DFT results

Task: estimate the r²SCAN+SOC result for hexagonal RhB in P63/mmc (remark: not checked against measurements).
Answer: G/A (ballistic) across (0001) 0.482 ×10¹⁵ S/m², G/A (ballistic) across (10-10) 0.348 ×10¹⁵ S/m², G/A (ballistic) across (11-20) 0.355 ×10¹⁵ S/m², G/A (ballistic) across (10-11) 0.417 ×10¹⁵ S/m² and orientation-averaged ballistic conductance per unit area 0.408 ×10¹⁵ S/m²

Q: What does r²SCAN-D4//ωB97X-D3(BJ) give for the gas-phase silylation Ru(EtCp)2 + SiH4 → Ru(EtCp)(SiH3) + EtCpH (EtCpH: 1-ethylcyclopentadiene) (remark: not checked against measurements)?
A: The 298 K enthalpy of the transition structure for elementary step 1 of 2 on the singlet PES relative to infinitely separated reactants is 135.4 kJ/mol.

Q: What does r²SCAN + Boltzmann transport with a constant mean free path give for hexagonal Pb3AgZr5 in P63/mcm (cell and coordinates from the r²SCAN meta-GGA) (remark: this method missed its lab check; the mean Hall coefficient's sign depends on the scattering that is assumed; the bands' parts of the mean Hall coefficient nearly cancel, so unequal scattering could change even its sign; so anisotropic that a polycrystal's value can lie far from the mean)?
A: The ordinary Hall effect (OHE) coefficient in a weak a-axis magnetic field at 295 K (negative for electrons) is -0.907 ×10⁻¹⁰ m³/C, the ordinary weak-field Hall coefficient at 295 K with the field along the c axis (negative for electron-like carriers) is 4.05 ×10⁻¹⁰ m³/C and the direction-averaged initial slope dρ_H/dB of the ordinary Hall resistivity at 295 K (negative if electron-like) is 0.746 ×10⁻¹⁰ m³/C.

Q: What does HSE06 give for substitutional Nb in diamond cubic Si (Δμ_i = 0 for all elements, relative to the elemental phases) (remark: a hybrid suits this metal reservoir poorly; not checked against measurements)?
A: The formation energy ΔE_f with the Fermi level at the center of the bandgap is 3.23 eV, the most stable charge state with the Fermi level at midgap is 0.00 e, the formation energy at the VBM for charge state +1 is 2.89 eV, the formation energy at the VBM for charge state 0 is 3.23 eV and the formation energy at the VBM for charge state -1 is 3.91 eV.

Task: estimate the r2SCAN result for an O atom (bonded to 3 In and 1 Zn; 2.82 Å from the defect) at an O vacancy (charge +2; the missing O was bonded to 3 In; nearest metals In at 2.2 Å, In at 2.4 Å, In at 2.6 Å, In at 3.2 Å and Zn at 3.3 Å) in amorphous In-Zn oxide (In:Zn = 2:1) (remark: not checked against measurements; a learned potential made the glass; without the cell's charged background, about 0.2 eV higher per unit of positive charge; with the core hole its sign may differ).
Answer: initial-state O 1s core-level binding energy shift relative to the O average in the defect-free film 0.97 eV and initial-state contribution to the O 1s binding energy shift, referenced to the same atom with no defect present 0.37 eV

Task: estimate the r²SCAN-D4/SMD//B3LYP-D4 with no outer waters result for the aqueous conversion of [Sc(H2O)7]³⁺ (capped octahedral, singlet) to [Sc(H2O)8]³⁺ (square antiprismatic, singlet) (balancing H2O in the liquid state) (remark: not checked against measurements).
Answer: standard Gibbs energy difference (products − reactants) at 25 °C 4.6 kJ/mol

Task: estimate the HSE06 result for wurtzite AlN co-doped with Ca (25% of cation sites) and Ti (25% of cation sites) (cell and ions relaxed to zero stress, one Al24Ca12Ti12N48 SQS cell, single ferroelectric domain) (remark: not checked against measurements).
Answer: piezoelectric tensor element e33 1.73 C/m², piezoelectric tensor element e31 -0.51 C/m², piezoelectric tensor element e15 -0.26 C/m² and e31,f -1.51 C/m²

Task: estimate the r2SCAN result for an In atom (bonded to 5 O; to 6 O without the defect; 2.38 Å from the defect) at an O vacancy (charge 0; the missing O was bonded to 3 In; nearest metals In at 2.0 Å, Zn at 2.2 Å, In at 2.4 Å, In at 2.5 Å and In at 2.9 Å) in amorphous In-Ga-Zn-O (In:Ga:Zn = 5:1:3) (remark: such values missed their lab check, which had only other elements; a learned potential made the glass; the structure isn't a minimum in HSE06; it may ionize in a larger cell).
Answer: QCC C_Q for In-115 249 MHz and EFG asymmetry parameter η 0.37

Q: What does RPBE on r²SCAN geometries give for Ni migration by the vacancy mechanism in RuAl in Pm-3m (on Ru's site, paired with a vacancy of Ru) (remark: not checked against measurements; activation energies built on it missed their lab check)?
A: The E_m (3D) is 2.18 eV and the peak energy of the highest impurity–vacancy exchange step, measured from the most strongly bound impurity–vacancy pair is 1.90 eV.

Q: What does transition-state theory on rev-vdW-DF2//r²SCAN+rVV10 give for the reaction MoCl5 → MoCl4* + Cl* at a full inhibitor layer of isopropanol (bound by iPrOH → C3H7O* + ½ H2; 4.0 per nm²), less one molecule per cell, on bare W(110) slab (A = 1.48 nm², P = 10 Pa) (remark: not checked against measurements; from a constrained structure, not a true saddle; the inhibitors move aside, over an unknown barrier; with estimated vibrations)?
A: The log10 of the reaction probability per impingement at T = 400 °C is 0.0.

Task: estimate the harmonic transition-state theory on rev-vdW-DF2 result for the reaction HCOOH* + O* → HCOO* + OH* on Mo(110) precovered with 10.7 O per nm² (1.12 nm² cell) (remark: this method missed its lab check on clean surfaces' barriers; the layer rearranges into a lower form than its reference; the layer has a lower arrangement that the search missed).
Answer: common logarithm of the rate constant of the forward reaction in s⁻¹ per site, at 200 °C and unit coverages 11.3, common logarithm of the rate constant of the forward reaction in s⁻¹ per site, at 300 °C and unit coverages 11.7 and common logarithm of the rate constant of the forward reaction in s⁻¹ per site, at 400 °C and unit coverages 11.9

Task: estimate the r²SCAN+rVV10 result for AlN (wurtzite), La content 33.3% of cation sites ((0001) film, equibiaxial strain -3%, one SQS realization (Al32La16N48), single polarization domain) (remark: this method missed its lab check; functionals disagree widely).
Answer: effective d33 of a film clamped by its substrate, along the film normal 1.41 pm/V

Task: estimate the r²SCAN+rVV10 result for one HCl molecule in amorphous SiO2 with one OH group per six Si atoms (Si36O75H6 model) (most stable site in a single supercell, center 2.79 Å from the nearest unperturbed host atom, shortest guest–host distance d(H–O) = 1.69 Å) (remark: not checked against measurements; the glass is a bond-switching model).
Answer: incorporation energy relative to the isolated gas species (negative if bound) -0.46 eV and ZPE correction to E_sol 0.06 eV

Q: What does r²SCAN+rVV10 on rescaled r²SCAN geometries give for B at a vacancy trap on the C sublattice of cubic TaC in Fm-3m (boron with 6 Ta in its first coordination shell) (remark: not checked against measurements)?
A: The vacancy trapping energy of interstitial boron neglecting zero-point energy (positive when trapping is favorable) is 4.64 eV and the vacancy trap binding energy for the boron interstitial (attraction positive, r2SCAN ZPVE included) is 4.64 eV.

Task: estimate the r²SCAN+rVV10 result for rearranged NH2/NH-terminated amorphous Si3N4 after adsorption of 6.9 HF/nm² (lateral cell area of 1.16 nm²) (remark: a rebuilt layer, which a real surface needn't reach; one patch of a glass that a learned potential made).
Answer: mean Bader charge before modification of surface Si bonded to 1 F of the added atoms 3.21 e, mean atoms-in-molecules (AIM) Bader charge after the modification for surface Si having 1 added F in its coordination shell 3.26 e, initial mean bond distance to back-bonded N neighbours, intact bonds, for surface Si that takes up 1 added F 1.716 Å and d_bb(Si–N), mean over intact back bonds, after modification, surface Si bonded to 1 added F 1.715 Å

Q: What does PBEsol + transition-state theory with r²SCAN vibrations give for cubic NiSi2 in Fm-3m (0.2 at% Ni above stoichiometry) (remark: the same calculation in r2SCAN missed its lab check on diffusion in compounds; which defect holds an off-stoichiometry is unsure; leaves out a mechanism that could be faster)?
A: The activation energy for net-transport (non-tracer) diffusion of whole formula units at 300 °C is 2.11 eV, the common logarithm of the net-transport formula-unit diffusivity (not a tracer diffusivity) in cm²/s at 100 °C is -33.4, the common logarithm of the net-transport formula-unit diffusivity (not a tracer diffusivity) in cm²/s at 300 °C is -23.5 and the common logarithm of the net-transport formula-unit diffusivity (not a tracer diffusivity) in cm²/s at 400 °C is -20.7.

Task: estimate the CCSD(T)//ωB97X-D3(BJ) result for gaseous SiH3(OPh) (name: (phenoxy)silane) (remark: not checked against measurements; the ion is at best metastable).
Answer: adiabatic electron affinity -0.75 eV and vertical detachment energy (VDE) of the anion 1.30 eV

Q: What does rev-vdW-DF2//r²SCAN+rVV10 give for TiCl4* on bixbyite In2O3(111) fluorinated to 10.1 F per nm² (intact molecule, surface coverage 0.56 nm^-2) (remark: not checked against measurements; distant slab atoms move, so it may depend on the cell's size; one of several forms of this termination; at best metastable, as a reacted form is lower in r2SCAN+rVV10; a bond of the surface opens)?
A: The adsorption energy E_ads (negative = exothermic) is -1.44 eV.

Task: estimate the PBE0-D3(BJ) result for gaseous PtO.
Answer: energy of the broken-symmetry singlet relative to the triplet 32.3 kJ/mol

Q: What does harmonic transition-state theory on r²SCAN+rVV10//rev-vdW-DF2 give for the reaction iPr-amd* → CH3CH(CH3)NC(CH3)NC(CH3)CH3* + H* on Al/Ni-terminated NiAl(110) (iPr-amd: N,N'-diisopropylacetamidinate) (remark: the same calculation in rev-vdW-DF2 missed its lab check on barriers)?
A: The log10(k_1/s⁻¹), forward step, T = 200 °C is 1.5, the log10(k_1/s⁻¹), forward step, T = 300 °C is 3.3, the log10(k_1/s⁻¹), forward step, T = 400 °C is 4.6 and the log10 of the backward rate constant in site⁻¹ s⁻¹ at 300 °C and unit coverages is 5.6.

Task: estimate the r²SCAN+rVV10//rev-vdW-DF2 result for the reaction CH3C(O)2CHC(CH3)O* + O* → CH3C(O)2CHC(CH2)O* + OH* on the Ru(10-11) surface (remark: the same calculation in rev-vdW-DF2 missed its lab check; the barrier may be too low, as DFT didn't follow the whole path).
Answer: barrier height from the separately adsorbed reactants 1.22 eV

Task: estimate the r²SCAN on rescaled PBEsol geometries result for a freestanding (111) thin film (t = 0.2 nm) of cubic Co in Fm-3m (number of atomic layers N = 1).
Answer: largest atomic moment, m_max 2.02 Bohr magnetons and sum of local magnetic moments per 1-atom cell 2.02 Bohr magnetons

Q: What does HISS give for substitutional F on the O site in amorphous In-Zn-O (In:Zn = 1:5) (at the oxygen position bound to zinc at 2.02, 2.04 and 2.05 Å and to indium at 2.30 Å before defect formation) (remark: a learned potential made the glass; not checked against measurements; one site in one model; the ion has left its site, so it's more like an interstitial near a neutral vacancy)?
A: The E_c − ε(-/+) is -0.44 eV.

Q: What does optB88-vdW//rev-vdW-DF2 give for the reaction Co(CH2CHCH2)* → Co* + CH2CHCH2* on Co/Si-terminated CoSi(100) precovered with 8.5 SiCl per nm² (1.17 nm² cell) (remark: the same calculation in rev-vdW-DF2 missed its lab check on clean surfaces' barriers; the search may have missed a lower arrangement of the layer; a lower path may have been missed; no saddle, and the path may rise further)?
A: The barrier along the proposed path, relative to the adsorbed reactant is 0.43 eV.

Task: estimate the r2SCAN result for an O atom (bonded to 1 In and 2 Zn; 3.50 Å from the defect) at interstitial H (charge -1; as H on metal; nearest metals Zn at 1.6 Å, Zn at 1.7 Å, Zn at 2.5 Å, Zn at 2.9 Å and Zn at 3.1 Å) in amorphous InGaZnO4 of low density (5.53 g/cm³) (remark: not checked against measurements; a learned potential made the glass; usually not the lowest form at this charge; includes a lasting rearrangement of the glass; without the cell's charged background, about 0.2 eV higher per unit of positive charge; with the core hole its sign may differ).
Answer: initial-state O 1s core-level binding energy shift relative to the O average in the defect-free film -0.35 eV and initial-state contribution to the O 1s binding energy shift, referenced to the same atom with no defect present 0.05 eV

Task: estimate the ωB97M-V/C-PCM//B3LYP-D4 result for the aqueous cleavage of the Ge-H bond of GeH(GeH3)2-H (a cluster model of germanium) by HO2⁻ (keeping its O-O bond) (microsolvated by 3 extra waters, 1 mol/L etchant, direct reaction without forming an adduct, not the most favorable path found) (remark: this method missed its lab check; ωB97M-V's barriers for Ge and SiGe are far above those from measured etch rates).
Answer: Gibbs free energy barrier at 25 °C (largest rise from the reactants or any preceding minimum) 129.1 kJ/mol

Q: What does PBEsol give for Ge-alloyed polar Pca2₁ ZrO2 with Ge on 6.25% of cation sites (stress-free, Zr30Ge2O64 SQS supercell, one configuration)?
A: The one third of the trace of the static dielectric tensor at fixed strain is 28.0, the low-frequency dielectric constant along [100], the long axis, at constant strain is 21.8, the clamped static relative permittivity along b is 30.9 and the static dielectric constant along the polar c axis at fixed strain is 31.2.

Task: estimate the LAK on r²SCAN geometries result for an H atom (neighbours Ga at 1.64 Å (which has 3 O), Ga at 1.97 Å (3 O); nearest O at 2.78 and 2.81 Å) at an O vacancy holding one H (charge 0; as H on metal; the missing O was bonded to 3 Ga; nearest metals Ga at 1.8 Å, Ga at 1.8 Å, Ga at 2.0 Å, Ga at 3.5 Å and Zn at 3.5 Å) in amorphous In-Ga-Zn-O (In:Ga:Zn = 1:3:2) (remark: not checked against measurements; a learned potential made the glass; it may ionize in a larger cell; this form is never the stable one in HSE06).
Answer: ¹H Fermi contact hyperfine coupling 70 MHz, principal ¹H hyperfine coupling constant of least magnitude 57.0 MHz, ¹H A-tensor principal value (middle by absolute value) 57.0 MHz and largest-magnitude principal value of the ¹H hyperfine tensor 97.0 MHz

Task: estimate the B2GP-PLYP-D3(BJ)//ωB97X-D3(BJ) result for the O⁻ + CHCl⁺ ion-pair channel of gas-phase HCOCl under electron impact (remark: not checked against measurements).
Answer: 0 K thermochemical threshold energy 15.38 eV

Task: estimate the r2SCAN result for an O vacancy near the interface of monoclinic-phase HfO2(001) on an amorphous SiO2 layer (4.6 Å from interface 2 in a-SiO2, coordinated by 2 Si) (remark: one site in one model; a metastable level in HSE06; not converged with the cell's size; the same calculation in HSE06 missed its lab check).
Answer: ε(+2/+1) − E_VBM (monoclinic HfO2) 1.32 eV

Q: What does CCSD(T)//PBE0-D3(BJ) give for the gas-phase reaction Si(nPr)Cl3 → SiHCl3 + propene (remark: not checked against measurements)?
A: The enthalpy change of the reaction at 298 K is 133.4 kJ/mol.

Q: What does r²SCAN+rVV10 give for a vacuum-separated HfO2 (-101) slab containing 8 cation layers and constructed from the monoclinic structure (space group P21/c) (each surface carrying 3 added NH3 per 35 Å²) (remark: not checked against measurements; the lowest empty level may be a vacuum state; some molecules are loosely bound and turn easily; sensitive to the arrangement of H; the k-mesh can miss a band edge)?
A: The electron affinity (E_vac − E_C), higher-E_vac face is 1.07 eV, the EA (lower-vacuum-level face) is 0.55 eV and the calculated electronic band gap (counting any surface states) is 3.63 eV.